PET-OMat-S+D3(BJ) (machine-learned potential) run on Sc4InN5 (space group I4/m), -1% biaxial strain in the (001) plane finished: E_strain = 3.093 meV atom⁻¹, average in-plane normal stress (+ tensile, − compressive) = -4.432 GPa